According to r2SCAN+U, FeH2P2O7 (space group C2/c, #15) (600 K) has a four-phonon percentage of the total scattering rate of heat-carrying phonons of 14 and a percentage of lattice thermal conductivity from wave-like tunnelling of 34. At the r2SCAN + spin-orbit coupling level, Mn2N (space group C2/m, #12) shows a m_orb(Mn) for M ∥ b of 0.000 Bohr magnetons and a local orbital moment on Mn with [−0.38 0 1] as the spin quantisation axis of 0.003 Bohr magnetons.